Computed values

## Pd4InSn intermetallic in C2/m
r2SCAN meta-GGA results
4d-projected electron count per Pd site in the occupied bands: 9.4
DOS-weighted average of E − EF over occupied Pd 4d states: -2.89 eV
5s-projected electron count per In site in the occupied bands: 1.0
DOS-weighted average of E − EF over occupied In 5s states: -6.64 eV
5p-projected electron count per In site in the occupied bands: 2.0
DOS-weighted average of E − EF over occupied In 5p states: -3.80 eV

## RbHgGaF6 in P312
r2SCAN meta-GGA results
4p-projected electron count per Rb site in the occupied bands: 6.0
DOS-weighted average of E − E_VBM over occupied Rb 4p states: -6.99 eV
5d-projected electron count per Hg site in the occupied bands: 9.9
DOS-weighted average of E − E_VBM over occupied Hg 5d states: -3.42 eV
4s-projected electron count per Ga site in the occupied bands: 0.4
DOS-weighted average of E − E_VBM over occupied Ga 4s states: -5.23 eV

## C6H15N3O9 in P21
r²SCAN+rVV10 results
2p-projected electron count per N site in the occupied bands: 3.2
DOS-weighted average of E − E_VBM over occupied N 2p states: -7.23 eV

## ZrNiSb in F-43m
r2SCAN meta-GGA results
4d-projected electron count per Zr site in the occupied bands: 3.2
DOS-weighted average of E − EF over occupied Zr 4d states: -3.37 eV
3d-projected electron count per Ni site in the occupied bands: 8.9
DOS-weighted average of E − EF over occupied Ni 3d states: -3.15 eV
5s-projected electron count per Sb site in the occupied bands: 1.5
DOS-weighted average of E − EF over occupied Sb 5s states: -11.29 eV

## YSc5As6 (yttrium scandium arsenide) in C2/m
r2SCAN meta-GGA results
4d-projected electron count per Y site in the occupied bands: 2.1
3d-projected electron count per Sc site in the occupied bands: 1.7
4s-projected electron count per As site in the occupied bands: 1.6
DOS-weighted average of E − EF over occupied As 4s states: -10.63 eV
4p-projected electron count per As site in the occupied bands: 4.1
DOS-weighted average of E − EF over occupied As 4p states: -2.56 eV

## KPb2InBr6 (potassium lead indium bromide) in R3
r²SCAN+rVV10 results
3p-projected electron count per K site in the occupied bands: 6.0
DOS-weighted average of E − E_VBM over occupied K 3p states: -12.84 eV
6s-projected electron count per Pb site in the occupied bands: 2.0
DOS-weighted average of E − E_VBM over occupied Pb 6s states: -6.89 eV
6p-projected electron count per Pb site in the occupied bands: 1.4
5s-projected electron count per In site in the occupied bands: 2.0

## Cs2Rb2CdSb2 (cesium rubidium cadmium antimonide) in R-3m
r²SCAN+rVV10 results
5p-projected electron count per Cs site in the occupied bands: 6.0
DOS-weighted average of E − E_VBM over occupied Cs 5p states: -9.45 eV
4p-projected electron count per Rb site in the occupied bands: 6.0
DOS-weighted average of E − E_VBM over occupied Rb 4p states: -12.13 eV
4d-projected electron count per Cd site in the occupied bands: 10
DOS-weighted average of E − E_VBM over occupied Cd 4d states: -8.66 eV

## Ca2PtZn intermetallic in Amm2
r2SCAN meta-GGA results
5d-projected electron count per Pt site in the occupied bands: 9.5
DOS-weighted average of E − EF over occupied Pt 5d states: -3.08 eV
3d-projected electron count per Zn site in the occupied bands: 10
DOS-weighted average of E − EF over occupied Zn 3d states: -7.53 eV

## SbSF in Pnma
r²SCAN+rVV10 results
2p-projected electron count per F site in the occupied bands: 5.6
DOS-weighted average of E − E_VBM over occupied F 2p states: -4.24 eV

## Ba3Ga2Al2 intermetallic in Immm
r2SCAN meta-GGA results
5p-projected electron count per Ba site in the occupied bands: 6.0
DOS-weighted average of E − EF over occupied Ba 5p states: -13.96 eV
4s-projected electron count per Ga site in the occupied bands: 1.3
DOS-weighted average of E − EF over occupied Ga 4s states: -5.83 eV
4p-projected electron count per Ga site in the occupied bands: 3.0
DOS-weighted average of E − EF over occupied Ga 4p states: -1.24 eV

## Ni5AlP2 (nickel aluminum phosphide) in Immm
r2SCAN meta-GGA results
3d-projected electron count per Ni site in the occupied bands: 8.9
DOS-weighted average of E − EF over occupied Ni 3d states: -2.40 eV
3p-projected electron count per Al site in the occupied bands: 2.3
DOS-weighted average of E − EF over occupied Al 3p states: -4.13 eV
3p-projected electron count per P site in the occupied bands: 3.7
DOS-weighted average of E − EF over occupied P 3p states: -5.34 eV

## CaPdVO5 (calcium palladium vanadium oxide) in P-1
r2SCAN meta-GGA results
4d-projected electron count per Pd site in the occupied bands: 8.1
DOS-weighted average of E − E_VBM over occupied Pd 4d states: -2.98 eV
3d-projected electron count per V site in the occupied bands: 3.0
DOS-weighted average of E − E_VBM over occupied V 3d states: -4.38 eV
2p-projected electron count per O site in the occupied bands: 4.9
DOS-weighted average of E − E_VBM over occupied O 2p states: -3.53 eV

## HfTiRh2Bi2 in Pm
r2SCAN meta-GGA results
6s-projected electron count per Bi site in the occupied bands: 1.6
DOS-weighted average of E − E_VBM over occupied Bi 6s states: -11.58 eV
6p-projected electron count per Bi site in the occupied bands: 3.6
DOS-weighted average of E − E_VBM over occupied Bi 6p states: -3.40 eV

## Ca2Cu3Al in P63/mmc
r2SCAN meta-GGA results
3d-projected electron count per Cu site in the occupied bands: 9.8
DOS-weighted average of E − EF over occupied Cu 3d states: -3.00 eV
3p-projected electron count per Al site in the occupied bands: 3.3
DOS-weighted average of E − EF over occupied Al 3p states: -2.16 eV

## Ta3Ga intermetallic in I-4
r2SCAN meta-GGA results
5d-projected electron count per Ta site in the occupied bands: 4.0
DOS-weighted average of E − EF over occupied Ta 5d states: -2.06 eV
4s-projected electron count per Ga site in the occupied bands: 1.1
DOS-weighted average of E − EF over occupied Ga 4s states: -7.40 eV
4p-projected electron count per Ga site in the occupied bands: 2.6
DOS-weighted average of E − EF over occupied Ga 4p states: -3.03 eV

## Zr5P2Se4 in R-3m
r²SCAN+rVV10 results
4d-projected electron count per Zr site in the occupied bands: 3.1
DOS-weighted average of E − EF over occupied Zr 4d states: -3.17 eV
3p-projected electron count per P site in the occupied bands: 3.7
DOS-weighted average of E − EF over occupied P 3p states: -4.22 eV
4p-projected electron count per Se site in the occupied bands: 4.5
DOS-weighted average of E − EF over occupied Se 4p states: -3.91 eV

## GdTiO3 (gadolinium titanium oxide) in Pnma
r²SCAN+U results
5d-projected electron count per Gd site in the occupied bands: 1.2
DOS-weighted average of E − E_VBM over occupied Gd 5d states: -5.45 eV
4f-projected electron count per Gd site in the occupied bands: 7.1
DOS-weighted average of E − E_VBM over occupied Gd 4f states: -5.01 eV
3d-projected electron count per Ti site in the occupied bands: 2.1
DOS-weighted average of E − E_VBM over occupied Ti 3d states: -3.65 eV

## BiCdSe2Cl in C2/m
r²SCAN+rVV10 results
6s-projected electron count per Bi site in the occupied bands: 1.9
DOS-weighted average of E − E_VBM over occupied Bi 6s states: -10.14 eV
6p-projected electron count per Bi site in the occupied bands: 2.3
4d-projected electron count per Cd site in the occupied bands: 10
DOS-weighted average of E − E_VBM over occupied Cd 4d states: -7.90 eV
4p-projected electron count per Se site in the occupied bands: 4.7

## In2VF4 (indium vanadium fluoride) in I4/mmm
r²SCAN+U results
2p-projected electron count per F site in the occupied bands: 5.6
DOS-weighted average of E − E_VBM over occupied F 2p states: -6.09 eV

## Hg5In4Cl4 (mercury indium chloride) in C2/m
r²SCAN+rVV10 results
5d-projected electron count per Hg site in the occupied bands: 10
DOS-weighted average of E − EF over occupied Hg 5d states: -7.36 eV
5s-projected electron count per In site in the occupied bands: 1.6
DOS-weighted average of E − EF over occupied In 5s states: -4.35 eV
5p-projected electron count per In site in the occupied bands: 1.4
3p-projected electron count per Cl site in the occupied bands: 5.4

## IrS2 (iridium sulfide) in Pnma
r2SCAN meta-GGA results
5d-projected electron count per Ir site in the occupied bands: 7.5
DOS-weighted average of E − E_VBM over occupied Ir 5d states: -3.65 eV
3p-projected electron count per S site in the occupied bands: 4.3
DOS-weighted average of E − E_VBM over occupied S 3p states: -4.72 eV

## NaLiCO3 in P-6
r2SCAN meta-GGA results
2p-projected electron count per C site in the occupied bands: 1.4
DOS-weighted average of E − E_VBM over occupied C 2p states: -6.02 eV
2p-projected electron count per O site in the occupied bands: 4.9
DOS-weighted average of E − E_VBM over occupied O 2p states: -3.12 eV

## CaMg2Ga2N4 (calcium magnesium gallium nitride) in Cm
r2SCAN meta-GGA results
4s-projected electron count per Ga site in the occupied bands: 0.8
DOS-weighted average of E − E_VBM over occupied Ga 4s states: -7.89 eV
4p-projected electron count per Ga site in the occupied bands: 1.0
DOS-weighted average of E − E_VBM over occupied Ga 4p states: -3.15 eV
2p-projected electron count per N site in the occupied bands: 4.6
DOS-weighted average of E − E_VBM over occupied N 2p states: -1.92 eV

## CdHfGeO5 in C2/c
r2SCAN meta-GGA results
4d-projected electron count per Cd site in the occupied bands: 10
DOS-weighted average of E − E_VBM over occupied Cd 4d states: -6.28 eV
5d-projected electron count per Hf site in the occupied bands: 1.7
DOS-weighted average of E − E_VBM over occupied Hf 5d states: -2.94 eV
4s-projected electron count per Ge site in the occupied bands: 0.5
DOS-weighted average of E − E_VBM over occupied Ge 4s states: -6.72 eV

## LiFe2P3O10 in P21/m
r²SCAN+U results
3d-projected electron count per Fe site in the occupied bands: 6.2
DOS-weighted average of E − E_VBM over occupied Fe 3d states: -3.36 eV
3p-projected electron count per P site in the occupied bands: 1.0
DOS-weighted average of E − E_VBM over occupied P 3p states: -7.25 eV
2p-projected electron count per O site in the occupied bands: 5.0
DOS-weighted average of E − E_VBM over occupied O 2p states: -5.02 eV

## Cu(O2)(SeO3) in P212121
r2SCAN meta-GGA results
3d-projected electron count per Cu site in the occupied bands: 9.2
DOS-weighted average of E − E_VBM over occupied Cu 3d states: -2.25 eV
4p-projected electron count per Se site in the occupied bands: 2.1
DOS-weighted average of E − E_VBM over occupied Se 4p states: -4.85 eV
2p-projected electron count per O site in the occupied bands: 4.5
DOS-weighted average of E − E_VBM over occupied O 2p states: -3.80 eV

## BaInGe (barium indium germanide) in P63/mmc
r2SCAN meta-GGA results
4s-projected electron count per Ge site in the occupied bands: 1.5
DOS-weighted average of E − EF over occupied Ge 4s states: -8.41 eV
4p-projected electron count per Ge site in the occupied bands: 3.3
DOS-weighted average of E − EF over occupied Ge 4p states: -2.34 eV

## Ta2SnB (tantalum tin boride) in P63/mmc
r2SCAN meta-GGA results
5d-projected electron count per Ta site in the occupied bands: 4.0
DOS-weighted average of E − EF over occupied Ta 5d states: -3.13 eV
5s-projected electron count per Sn site in the occupied bands: 1.4
DOS-weighted average of E − EF over occupied Sn 5s states: -8.21 eV
5p-projected electron count per Sn site in the occupied bands: 2.7
DOS-weighted average of E − EF over occupied Sn 5p states: -3.92 eV

## Mg5Au2Ga intermetallic in Pbam
r2SCAN meta-GGA results
5d-projected electron count per Au site in the occupied bands: 9.8
DOS-weighted average of E − EF over occupied Au 5d states: -5.09 eV
4s-projected electron count per Ga site in the occupied bands: 1.7
DOS-weighted average of E − EF over occupied Ga 4s states: -6.41 eV
4p-projected electron count per Ga site in the occupied bands: 3.7
DOS-weighted average of E − EF over occupied Ga 4p states: -2.63 eV

## Yb4Ge3Si in Pmm2
r2SCAN meta-GGA results
4p-projected electron count per Ge site in the occupied bands: 2.8
DOS-weighted average of E − EF over occupied Ge 4p states: -2.77 eV
3p-projected electron count per Si site in the occupied bands: 2.8
DOS-weighted average of E − EF over occupied Si 3p states: -2.77 eV

## LaGd2Mg3Pd2Au in Amm2
r2SCAN meta-GGA results
4f-projected electron count per Gd site in the occupied bands: 7.0
DOS-weighted average of E − EF over occupied Gd 4f states: -5.69 eV
4d-projected electron count per Pd site in the occupied bands: 9.3
DOS-weighted average of E − EF over occupied Pd 4d states: -3.39 eV
5d-projected electron count per Au site in the occupied bands: 9.7
DOS-weighted average of E − EF over occupied Au 5d states: -5.27 eV

## La2Pd3AgSb4 (lanthanum palladium silver antimonide) in P-4m2
r2SCAN meta-GGA results
4d-projected electron count per Ag site in the occupied bands: 9.8
DOS-weighted average of E − EF over occupied Ag 4d states: -5.51 eV
5s-projected electron count per Sb site in the occupied bands: 1.6
DOS-weighted average of E − EF over occupied Sb 5s states: -9.92 eV
5p-projected electron count per Sb site in the occupied bands: 3.5
DOS-weighted average of E − EF over occupied Sb 5p states: -3.57 eV